crystal	symmetry	method	remark	result
NaBeSb	P63/mmc	DFT (r2SCAN)	-	energy released on reaction with solid magnesium 1.08 eV per Mg atom; first-step mass gain due to Mg uptake 15.8 %
Fm-3m Au(110) on I41/amd ThCl4(101)	-	r2SCAN+rVV10	-	shortest film–substrate distance 2.58 Å; interface dipole -0.214 eV
ZrTe(11-20) on a MgF2(110) substrate	-	r2SCAN+rVV10	-	shortest film–substrate distance 2.32 Å; interface dipole 0.246 eV
β-AlIn0.25Ga0.75O3/β-AlGaO3 on β-AlIn0.25Ga0.75O3(−201)	-	a dielectric-dependent hybrid + spin-orbit coupling	this method failed a lab check: barrier for holes	valence band discontinuity ΔEv (positive if higher in the first layer) 0.174 eV
film of Mg(10-11) on Ag2SO4(011)	-	r2SCAN+rVV10 with HSE06 band edges	this method failed a lab check: a barrier's change between two metals on one substrate	electron injection barrier 0.198 eV; hole injection barrier 2.96 eV
SrF2(110)/cubic La2O3(110) interface	-	r2SCAN+rVV10 with HSE06 band edges	-	valence band discontinuity ΔEv (positive if higher in the film) -3.32 eV; conduction band discontinuity ΔEc (positive if higher in the film) 0.845 eV
LaYO3(100)/Ar(110) interface	-	r2SCAN+rVV10 with HSE06 band edges	-	valence band discontinuity ΔEv (positive if higher in the film) 4.87 eV; conduction band discontinuity ΔEc (positive if higher in the film) 0.812 eV
Im-3m Mo(111) on I41/a SrMoO4(001)	-	r2SCAN+rVV10	-	shortest film–substrate distance 1.90 Å; interface dipole 0.400 eV
CaHfO3/AgNbO3 on GdScO3(001)	-	a dielectric-dependent hybrid + spin-orbit coupling	this method failed a lab check: barrier for electrons	conduction band discontinuity ΔEc (positive if higher in the second layer) -3.23 eV
Al0.5Ti0.5O1.27N0.32 on a GaN substrate	-	DFT (r2SCAN)	a learned potential made the glass	insulator mass density ρ 3.29 g/cc; ion-clamped dielectric constant of the insulator 4.26
phosphorene on InSe	-	r2SCAN+rVV10 with HSE06 band edges	this method failed a lab check: barrier for holes	valence band discontinuity ΔEv (positive if higher in the bottom layer) -1.08 eV
V3Sn(111) on a Cs2ZrCl6(111) substrate	-	r2SCAN+rVV10	this method failed a lab check: work of separation	interfacial work of separation 0.870 J/m2
K2MgH4(001) on a HgCdTe2(001) [zincblende (100)] substrate	-	r2SCAN+rVV10	-	interfacial work of separation 0.318 J/m2; shortest film–substrate distance 1.80 Å; interface dipole -1.65 eV
Fm-3m PbSe(111) on P41212 TeO2(110)	-	r2SCAN+rVV10 with HSE06 band edges	-	valence band discontinuity ΔEv (positive if higher in the film) 2.25 eV; conduction band discontinuity ΔEc (positive if higher in the film) -1.57 eV
AcOCl(001)/Sr3Sn2O7(100) interface	-	r2SCAN+rVV10 with HSE06 band edges	-	valence band discontinuity ΔEv (positive if higher in the film) -1.80 eV; conduction band discontinuity ΔEc (positive if higher in the film) -0.242 eV
CdZnTe2(001) [zincblende (100)]/ZnRh2O4(100) interface	-	r2SCAN+rVV10 with HSE06 band edges	-	valence band discontinuity ΔEv (positive if higher in the film) 0.676 eV; conduction band discontinuity ΔEc (positive if higher in the film) -0.728 eV
Cmcm AgCuS(010) on R-3m NaYS2(10-14)	-	r2SCAN+rVV10 with HSE06 band edges	-	valence band discontinuity ΔEv (positive if higher in the film) -0.165 eV; conduction band discontinuity ΔEc (positive if higher in the film) -2.22 eV
monolayer WS2 on Ni(100)	-	r2SCAN+rVV10	-	work of adhesion W_adh for rigid separation 1.50 J/m2; interlayer distance 2.03 Å; work function Φ of the contact 5.07 eV; change in vacuum level upon adsorption of the 2D material -0.434 eV
Cr2AlC(0001) on a hexagonal Co(0001) substrate	-	r2SCAN+rVV10	-	shortest film–substrate distance 2.31 Å
P212121 KAs(010) on R-3m NaLuS2(0001), fit 2	-	r2SCAN+rVV10 with HSE06 band edges	-	valence band discontinuity ΔEv (positive if higher in the film) 2.28 eV; conduction band discontinuity ΔEc (positive if higher in the film) 0.378 eV
P63/mmc C(0001) on Fm-3m CaSe(100), fit 2	-	r2SCAN+rVV10	-	shortest film–substrate distance 3.41 Å; interface dipole -0.207 eV
Fm-3m Co2MnGe(110) on Fd-3m LaPt2(110)	-	r2SCAN+rVV10	-	interfacial work of separation 2.97 J/m2; shortest film–substrate distance 2.52 Å; Φ(film) − Φ(substrate) 1.30 eV
NiB(010) on a ZnTe(110) substrate	-	r2SCAN+rVV10	this method failed a lab check: work of separation	interfacial work of separation 0.904 J/m2
ZrSi2–Ga2AsSb(110) interface	-	r2SCAN with HSE06 band edges	this method failed a lab check: a barrier's change between two contacts on one III–V crystal; this method failed a lab check: a barrier's change between two nitrides or other such compounds on Si or Ge	electron injection barrier -0.0699 eV; hole injection barrier 0.481 eV
Al0.6Hf0.4O1.7 on a GaN substrate	-	r2SCAN with hybrid band edges	a learned potential made the glass; this method failed a lab check: barrier for electrons	electron tunneling barrier 2.36 eV
CaFI/PtSSe vdW heterojunction	-	r2SCAN+rVV10 with HSE06 band edges	this method failed a lab check: barrier for holes	valence band discontinuity ΔEv (positive if higher in the bottom layer) 1.06 eV
ScNiSb(110) on a Si(110) substrate, lattice match 2	-	r2SCAN+rVV10	-	interfacial work of separation 2.25 J/m2; shortest film–substrate distance 2.35 Å; interface dipole -1.14 eV
hexagonal MoTe2(0001) on a GeF2(101) substrate	-	r2SCAN+rVV10	-	interfacial work of separation 0.213 J/m2; shortest film–substrate distance 3.43 Å; interface dipole 0.0176 eV
Au(001) on YF3(001) (β-YF3 structure)	-	r2SCAN+rVV10	-	interfacial distance 2.29 Å
film of LuPd(100) on CaSb2O6(10-12)	-	r2SCAN+rVV10 with HSE06 band edges	this method failed a lab check: a barrier's change between two metals on one substrate	electron injection barrier 0.0702 eV; hole injection barrier 4.73 eV
Zn0.0625Cd0.9375Se/Zn0.125Cd0.8125Mg0.0625Se on Zn0.125Cd0.875Se(001)	-	HSE06 + spin-orbit coupling	-	conduction band discontinuity ΔEc (positive if higher in the second layer) 0.0981 eV; valence band discontinuity ΔEv (positive if higher in the first layer) 0.0575 eV; calculated Eg(first layer) 1.41 eV; calculated Eg(second layer) 1.56 eV
ZnPdF6(01-12)/ZnO(10-10) interface	-	r2SCAN+rVV10 with HSE06 band edges	-	valence band discontinuity ΔEv (positive if higher in the film) -2.48 eV; conduction band discontinuity ΔEc (positive if higher in the film) -1.10 eV